First-principles data

r2SCAN+rVV10 predicts that K₂AgSrCl₅ (space group Cmc2₁, orthorhombic) has an energy separation ΔE to the next valence band of 0.01 eV.
r2SCAN+rVV10 gives Ca₆Bi₃As (space group P2₁/c, monoclinic) an energy separation ΔE to the next valence band of 0.05 eV.
r²SCAN gives NdMoO₄Cl (space group Pbam, orthorhombic) an energy separation ΔE to the next valence band of 0.00 eV.
r2SCAN+rVV10 gives C₁₁H₉FN₂O₅ (space group P1̄, triclinic) an energy separation ΔE to the next valence band of 0.04 eV.
r2SCAN+rVV10 gives C₁₃H₁₁N₃O₂Os (space group P1̄, triclinic) an energy separation ΔE to the next valence band of 0.44 eV.
r²SCAN predicts that Sr₃(SeO₃)₂I₂ (space group C2, monoclinic) has an energy separation ΔE to the next valence band of 0.23 eV.
r²SCAN predicts that BaHf(PO4)2 (space group P-3) has an energy separation ΔE to the next valence band of 0.00 eV.
r2SCAN+rVV10 gives Lu₂CI₂ (space group R3̄m, rhombohedral) an energy separation ΔE to the next valence band of 0.00 eV.